First-principles data

With r2SCAN+rVV10, we obtain for the etch step *Al + *OH + HI(g) → *Al-I + H2O(g) (HI turning OH into H2O) on amorphous Al2O3 surface with an OH density of 7.2 nm⁻² (1.11 nm² cell) (remark: one patch of a glass that a learned potential made; other bonds change too; the saddle covers only a later part of the step; the surface is metastable, as it has a lower form) a Bader charge of the reacting Al atom at the transition state of 2.57 e, a Bader charge of the reacting O atom at the transition state of -1.37 e, a Bader charge of the reacting I atom at the transition state of -0.75 e and a Bader charge of the reacting H atom at the transition state of 0.61 e.